DFT results

formula & space group & case & method & remark & result \\
\hline
diamond cubic Si & Fd-3m & Ta on Si's site, net spin 0 μB at charge +1 and 1 μB at charge 0 & HSE06 & - & configuration coordinate displacement ΔQ for the +1/0 transition 11.85 amu^½ Å; largest atomic displacement between the +1 and 0 charge states 0.80 Å \\
gaseous Zn(SH)2⁻ & - & doublet, anion of: bis(sulfanyl)zinc & ωB97X-D3(BJ) & - & distance between the central Zn atom and a coordinating S atom 2.313 Å; S–Zn–S interatomic angle 115 ° \\
β-Si$_{3}$N$_{4}$ & - & Cd substituting for Si, net spin 1 μB at charge -1 and 0 μB at charge -2 & DD-r2SCAN & from an extrapolated curve; such barriers missed their lab check, and real ones can be far lower & classical hole capture barrier at charge -2 from the configuration coordinate diagram 0.54 eV \\
clean NiAl(110) & - & Hf atom (bonded to 4 Cl, and to Ni of the surface) of intact adsorbed HfCl4, coverage 1.08 per nm² & r2SCAN ΔSCF on r2SCAN+rVV10 geometries & its lab check passed, but had no case like this; its calibration, in a metal, may not carry over; less sure for a transition metal in a compound & binding energy of the Hf 4f7/2 photoemission line (zero at the Fermi level, calibrated using one measured line) 16.01 eV \\